Crystal & Symmetry & Case & Functional & Remark & E_surf [J/m2] \\
\hline
ordered Zr₀.₅Ti₀.₅N & I4₁/amd & (001) slab, film thickness 10.9 Å & LDA & doubtful: it includes the strain energy of another functional's geometry & 1.74 \\
nickel stannate & R3̄ & (0001) slab, film thickness 9.2 Å & WC & - & 1.60 \\